Simulation summary

1. AlAsBN [P-6m2], lattice fixed to that of AlBNP: LDA Hill shear modulus 43.00 GPa, Young's modulus (Voigt–Reuss–Hill average) 113.6 GPa, elastic modulus C11 490.9 GPa, elastic modulus C12 218.0 GPa, elastic modulus C13 14.43 GPa